HSE06 gives Ce2GaNbN5 (space group Cmc21) a computed electronic band gap of 0.30 eV.
r2SCAN+rVV10 gives Cs6AgAu2Br3 (space group C2/m) a computed SOC-corrected minimum direct gap of 1.94 eV.
r2SCAN+rVV10 predicts that rubidium thiocyanate (space group Pnma) has a main component Vzz of the EFG tensor at N of -4.45 ×10²¹ V/m², an EFG asymmetry parameter η at the N site of 0.03, a N NQCC (absolute value) of 2.20 MHz, a highest pure quadrupole resonance frequency of nitrogen of 1.67 MHz, a main component Vzz of the EFG tensor at S of 21.9 ×10²¹ V/m² and an EFG asymmetry parameter η at the S site of 0.00.
r²SCAN gives L21 ScNi2Ga a R at λ = 450 nm of 39 %, a R at λ = 550 nm of 49 %, a R at λ = 633 nm of 49 % and a R at λ = 650 nm of 48 %.
r²SCAN predicts that PaReAl2 (space group P21/m) has a D(EF) with spin-orbit interaction of 0.62 per eV per atom.
r2SCAN shifted to the HSE06 gap gives Ga2SeS2 (space group Cc) a refractive index for 589 nm light polarised at an angle of 20° to the a-axis of 2.54, a refractive index along the b axis at 589 nm of 2.56 and a refractive index at 51° from [001] at a wavelength of 589 nm of 2.58.
r2SCAN+U+rVV10 gives rubidium tetrachloroferrate(III) (space group Pnma) a magnetic moment per atom of 0.00 Bohr magnetons per atom.
r²SCAN predicts that CsAgTcF6 (space group P-31c) has a Cs 5p electron count per atom (filled states) of 6.0, a centroid of the occupied Cs 5p PDOS (E_VBM = 0) of -6.48 eV, an Ag 4d electron count per atom (filled states) of 10, a centroid of the occupied Ag 4d PDOS (E_VBM = 0) of -0.88 eV, a Tc 4d electron count per atom (filled states) of 4.5 and a centroid of the occupied Tc 4d PDOS (E_VBM = 0) of -3.26 eV.